{"formula": "polar orthorhombic (Pca2_1) Hf0.5Zr0.5O2, Al on 12.5% of cation sites, Si on 6.25% of cation sites, compensating O vacancies on 3.12% of O sites", "case": "stress-free, one Hf13Zr13Al4Si2O62 SQS, monodomain, 1 = long axis, 3 = polarization direction with fluorite as the nonpolar reference", "xc": "DFT (r2SCAN)", "remark": "not checked against measurements; the polar phase is strongly distorted; functionals disagree widely", "clamped-film piezoelectric coefficient d33,f along c [pm/V]": -3.69}
{"formula": "polar Pca2₁ HfO2 containing Mn on 9.38% of cation sites together with compensating O-site vacancies on 4.69% of O sites", "case": "stress-free, one Hf29Mn3O61 SQS, monodomain, 1 = long axis, 3 = polarization direction with fluorite as the nonpolar reference", "xc": "hybrid DFT (HSE06)", "remark": "not checked against measurements; the polar phase is strongly distorted", "clamped-film piezoelectric coefficient d33,f along c [pm/V]": 1.81}
{"formula": "wurtzite GaN with Sc on 16.7% of the cation sites", "case": "(0001) film at -1% biaxial strain, one quasi-random Ga40Sc8N48 cell, single domain", "xc": "DFT (r2SCAN)", "remark": "the same calculation in r2SCAN+rVV10 missed its lab check", "d33,f (clamped film, out-of-plane) [pm/V]": 2.77}
{"formula": "Lu-substituted wurtzite GaN (8.33% cation-site substitution)", "case": "(0001) film, biaxial strain ε = -1%, one Ga44Lu4N48 quasirandom cell, no domain walls", "xc": "DFT-LDA", "remark": "the same calculation in r2SCAN+rVV10 missed its lab check", "d33,f (clamped film, out-of-plane) [pm/V]": 2.34}
{"formula": "polar Pca2₁ HfO2 containing Mg on 9.38% of cation sites together with compensating O-site vacancies on 4.69% of O sites", "case": "stress-free, one Hf29Mg3O61 SQS, monodomain, 1 = long axis, 3 = polarization direction with fluorite as the nonpolar reference", "xc": "hybrid DFT (HSE06)", "remark": "not checked against measurements; functionals disagree widely", "clamped-film piezoelectric coefficient d33,f along c [pm/V]": -1.67}
{"formula": "Gd-substituted wurtzite AlN (16.7% cation-site substitution)", "case": "(0001) film, biaxial strain ε = 0%, one Al40Gd8N48 quasirandom cell, no domain walls", "xc": "DFT (r2SCAN)", "remark": "the same calculation in r2SCAN+rVV10 missed its lab check", "d33,f (clamped film, out-of-plane) [pm/V]": 5.10}
{"formula": "polar Pca2₁ ZrO2 containing Al on 6.25% of cation sites together with compensating O-site vacancies on 1.56% of O sites", "case": "Zr30Al2O63 SQS (one configuration), (001) film, in-plane strain +1% biaxial, single domain, long axis labelled 1, polarization axis labelled 3 with its sense taken from the fluorite parent", "xc": "DFT (PBEsol)", "remark": "not checked against measurements", "d33,f (clamped film, out-of-plane) [pm/V]": -4.07}
{"formula": "polar orthorhombic (Pca21) ZrO2 with Ti on 12.5% of the cation sites", "case": "Zr28Ti4O64 SQS (one configuration), (001) film, in-plane strain -2% biaxial, single domain, long axis labelled 1, polarization axis labelled 3 with its sense taken from the fluorite parent", "xc": "DFT (PBEsol)", "remark": "not checked against measurements", "d33,f (clamped film, out-of-plane) [pm/V]": -2.54}
{"formula": "polar orthorhombic (Pca21) HfO2 with Ce on 6.25% of the cation sites", "case": "Hf30Ce2O64 SQS (one configuration), (001) film, in-plane strain +3% biaxial, single domain, long axis labelled 1, polarization axis labelled 3 with its sense taken from the fluorite parent", "xc": "DFT (PBEsol)", "remark": "not checked against measurements", "d33,f (clamped film, out-of-plane) [pm/V]": -7.95}
{"formula": "wurtzite AlN with Mg on 25% of the cation sites and Ta on 12.5% of the cation sites", "case": "(0001) film at -2% biaxial strain, one quasi-random Al30Mg12Ta6N48 cell, single domain", "xc": "DFT-LDA", "remark": "the same calculation in r2SCAN+rVV10 missed its lab check", "d33,f (clamped film, out-of-plane) [pm/V]": 6.21}
{"formula": "polar orthorhombic (Pca21) ZrO2 with Y on 12.5% of the cation sites and compensating vacancies on 3.12% of the O sites", "case": "(111) film at 0% biaxial strain, one quasi-random Zr28Y4O62 cell, single domain, axis 1 the long one and 3 along the polarization as counted from fluorite", "xc": "DFT (PBEsol)", "remark": "not checked against measurements; a more distorted form of the stress-free polar phase is lower", "d33,f (clamped film, out-of-plane) [pm/V]": -0.42}
{"formula": "Si-substituted wurtzite Al0.75Sc0.25N (cation-site fraction 6.25%) with compensating cation vacancies (cation-site fraction 2.08%)", "case": "(0001) film, biaxial strain ε = -1%, one Al32Sc12Si3N48 quasirandom cell, no domain walls", "xc": "r²SCAN+rVV10", "remark": "this method missed its lab check", "d33,f (clamped film, out-of-plane) [pm/V]": 7.39}